hydrogenated amorphous silicon carbonitride (SiCN:H) with 39% H (modelled as Si36N22C28H54), reaction Si-H + CH3OH → Si-OCH3 + H2 of one molecule with one Si-H bond, at one 1.49 Å bond picked as typical, with the attacked Si bonded to 1 H, 2 N and 1 C, and the leaving H to 1 Si
functional: r2SCAN on r2SCAN+rVV10 geometries
remark: the same calculation in r2SCAN+rVV10 missed its lab check on reaction energies; the glass is a bond-switching model
ΔE$_r$ (free gas + empty glass → reacted glass + free gaseous byproduct, < 0 if favorable): -0.74 eV

single H substituting for one O in amorphous In–Zn oxide of composition In:Zn = 1:5, averaged over sites
functional: r²SCAN
remark: a learned potential made the glass; not checked against measurements; the RPA puts such levels lower in energy; leaves out sites that trap nothing, so probably too deep for the whole film; some of its traps are shallow in r2SCAN, and may ionise in a larger cell
(+1/−1) charge transition level below the CBM: -1.04 eV
(+1/-1) charge transition level below the conduction band minimum, after any downhill hop in each charge state: -1.08 eV